formula; space group; case; method; result; experiment
arsenic pentaselenide (As2Se5); #12; -; rev-vdW-DF2; "a-axis length 12.90 Å; cell parameter along the b axis 3.688 Å; crystallographic density D_x 5.130 g/cm³; average nearest-neighbor distance 2.504 Å; conventional unit cell angle β 115.1 deg"; As2Se5 (amorphous, glass): density = 4.53 g/cm³
BaAuZn2Ga; #107; -; rSCAN; DOS within ~0.2 eV of E_F 0.493 states/eV per atom; -
Fe4CoNi2; Fmm2; +1% biaxial strain in the (001) plane; PET-OMat-S (machine-learned potential); "strain energy 2.093 meV atom⁻¹; avg. in-plane stress (+ = tension) 2.884 GPa"; -
PdPtLiZn; #139; fixed PdPtAuZn cell; DFT-PBEsol; B_0 33 GPa; -